Compound	System	Theory	Remark	Intrinsic coercive field for forward switching, from the steepest slope of the energy path [MV/cm]	Ec,int from the path's maximum slope, backward direction [MV/cm]
polar orthorhombic (Pca21) HfO2 with Sc on 12.5% of the cation sites and Mo on 6.25% of the cation sites	stress-free, one quasi-random Hf26Sc4Mo2O64 cell, uniform polarization reversal with oxygen crossing the cation planes, through Pbcm	DFT (LDA)	the same calculation in r2SCAN+rVV10 missed its lab check; real films switch at far lower fields	19.8	20.7
Ba,Ta-codoped polar orthorhombic ZrO2 (Pca2₁) with 6.25% Ba and 12.5% Ta on the cation sites	stress-free, one quasi-random Zr26Ta4Ba2O64 cell, uniform polarization reversal with oxygen crossing the cation planes, through Pbcm	DFT-r2SCAN	the same calculation in r2SCAN+rVV10 missed its lab check; real films switch at far lower fields	12.2	15.7
orthorhombic (oIII, Pca2_1) HfO2 with 3.12% of its oxygen sites left vacant without charge compensation	(001) film at +2% biaxial strain, Hf32O62 cell, uniform polarization reversal with oxygen crossing the cation planes, through Pbcm	DFT-PBEsol	the same calculation in r2SCAN+rVV10 missed its lab check; real films switch at far lower fields	14.9	15.0
polar orthorhombic (Pca21) HfO2 with La on 6.25% of the cation sites and compensating vacancies on 1.56% of the O sites	(111) film at -2% biaxial strain, one quasi-random Hf30La2O63 cell, uniform polarization reversal through the tetragonal structure	DFT (LDA)	the same calculation in r2SCAN+rVV10 missed its lab check; real films switch at far lower fields	8.1	6.3
Y,V-codoped polar orthorhombic ZrO2 (Pca2₁) with 6.25% Y and 6.25% V on the cation sites	stress-free, one quasi-random Zr28Y2V2O64 cell, uniform polarization reversal with oxygen crossing the cation planes, through Pbcm	r2SCAN+rVV10	this method missed its lab check; real films switch at far lower fields	9.5	8.1
Hf0.5Zr0.5O2 (polar orthorhombic Pca2₁) doped with Ba on 3.12% of the cation sublattice and charge-balanced by vacancies on 1.56% of O sites	(111) film at -1% biaxial strain, one quasi-random Zr16Hf15BaO63 cell, uniform polarization reversal with oxygen crossing the cation planes, through Pbcm	DFT-PBEsol	the same calculation in r2SCAN+rVV10 missed its lab check; real films switch at far lower fields	18.4	17.1
cation–anion codoped Pca2₁ HfO2 (La on 6.25% of cation sites, H on 3.12% of anion sites)	stress-free, one quasi-random Hf30La2O62H2 cell, uniform polarization reversal through the tetragonal structure	r2SCAN+rVV10	this method missed its lab check; the tetragonal structure is distorted; real films switch at far lower fields	17.7	11.4
polar orthorhombic (Pca21) Hf0.25Zr0.75O2 with Ca on 3.12% of the cation sites and compensating vacancies on 1.56% of the O sites	stress-free, one quasi-random Zr24Hf7CaO63 cell, uniform polarization reversal through the tetragonal structure	r2SCAN+rVV10	this method missed its lab check; real films switch at far lower fields	9.4	7.0
wurtzite Al0.75Sc0.25N alloyed with Ca and Hf at 4.17% and 4.17% of the cation sites, respectively	stress-free, one quasi-random Al32Sc12Hf2Ca2N48 cell, uniform polarization reversal through the layered hexagonal structure	DFT-PBEsol	the same calculation in r2SCAN+rVV10 missed its lab check; real films switch at far lower fields	10.8	9.1
orthorhombic (oIII, Pca2_1) ZrO2 with 1.56% of its oxygen sites left vacant without charge compensation	(111) film at +2% biaxial strain, Zr32O63 cell, uniform polarization reversal with oxygen crossing the cation planes, through Pbcm	DFT (LDA)	the same calculation in r2SCAN+rVV10 missed its lab check; real films switch at far lower fields	15.0	15.1
Mg,Ta-codoped polar orthorhombic Hf0.5Zr0.5O2 (Pca2₁) with 6.25% Mg and 12.5% Ta on the cation sites	stress-free, one quasi-random Hf13Zr13Ta4Mg2O64 cell, uniform polarization reversal through the tetragonal structure	DFT (LDA)	the same calculation in r2SCAN+rVV10 missed its lab check; the tetragonal structure is distorted; real films switch at far lower fields	10.6	14.0
orthorhombic Pca2₁ ZrO2	(101) film at -3% biaxial strain, uniform polarization reversal with oxygen crossing the cation planes, through Pbcm	r2SCAN+rVV10	this method missed its lab check; real films switch at far lower fields	10.7	10.7
Pca21 ZrO2 with N replacing 3.12% of the anions and H replacing 3.12% of the anions	stress-free, Zr32O60N2H2 cell, uniform polarization reversal through the tetragonal structure	DFT (LDA)	the same calculation in r2SCAN+rVV10 missed its lab check; real films switch at far lower fields	9.5	9.5
polar orthorhombic (Pca21) Hf0.5Zr0.5O2 with N on 3.12% of the anion sites and compensating vacancies on 1.56% of the O sites	(001) film at -2% biaxial strain, one quasi-random Hf16Zr16O61N2 cell, uniform polarization reversal with oxygen crossing the cation planes, through Pbcm	DFT-r2SCAN	the same calculation in r2SCAN+rVV10 missed its lab check; real films switch at far lower fields	20.0	19.0
Hf0.5Zr0.5O2 (polar orthorhombic Pca2₁) doped with Be on 3.12% of the cation sublattice and charge-balanced by vacancies on 1.56% of O sites	(001) film at -2% biaxial strain, one quasi-random Zr16Hf15BeO63 cell, uniform polarization reversal through the tetragonal structure	DFT (LDA)	the same calculation in r2SCAN+rVV10 missed its lab check; real films switch at far lower fields	11.1	9.3
Hf0.25Zr0.75O2 (polar orthorhombic Pca2₁) doped with Ba on 3.12% of the cation sublattice and charge-balanced by vacancies on 1.56% of O sites	stress-free, one quasi-random Zr24Hf7BaO63 cell, uniform polarization reversal with the polar and spacer layers swapping roles	DFT-PBEsol	the same calculation in r2SCAN+rVV10 missed its lab check; real films switch at far lower fields	10.7	9.2